When orthorhombic Ag5Au6In (space group Immm, no. 71) is calculated with r2SCAN, the g(E_F) is 0.28 per eV per atom.
When Ca6Pd5Pt (space group Cmmm) is calculated with r2SCAN, the g(E_F) is 0.33 per eV per atom.
We ran r2SCAN on MgAgAu4Zn2 (space group R-3m) and found that its g(E_F) is 0.25 per eV per atom.
We ran r2SCAN on monoclinic VFe3Co (space group P21/m, no. 11) and found that its g(E_F) is 0.48 per eV per atom.
When orthorhombic Zr5Ga (space group Cmmm, no. 65) is calculated with r2SCAN, the g(E_F) is 1.10 per eV per atom.
When La2NF (space group R-3m) is calculated with r2SCAN, the g(E_F) is 0.31 per eV per atom.
We ran r²SCAN+rVV10 on La5S6 (space group C2/m) and found that its g(E_F) is 0.47 per eV per atom.
We ran r2SCAN on BaRh2GaAs (space group I4mm) and found that its g(E_F) is 0.25 per eV per atom.
When hexagonal YNiIn (space group P-62m, no. 189) is calculated with r2SCAN, the g(E_F) is 0.88 per eV per atom.
When Hf5GaSb3 (space group P63/mcm) is calculated with r2SCAN, the g(E_F) is 0.35 per eV per atom.
We ran r2SCAN on HfRuSb (space group F-43m) and found that its g(E_F) is 1.12 per eV per atom.
When rhombohedral LaMg2Au2Ge2 (space group R-3m, no. 166) is calculated with r2SCAN, the g(E_F) is 0.22 per eV per atom.
We ran r²SCAN+rVV10 on monoclinic RaCuS3 (space group P21, no. 4) and found that its g(E_F) is 0.58 per eV per atom.
When Y3Pd4Ge4 (space group Immm) is calculated with r2SCAN, the g(E_F) is 0.55 per eV per atom.
We ran r2SCAN on orthorhombic Sr3Cu4Zn4 (space group Immm, no. 71) and found that its g(E_F) is 0.52 per eV per atom.
We ran r2SCAN on triclinic Pr8B7Cl7 (space group P-1, no. 2) and found that its g(E_F) is 0.24 per eV per atom.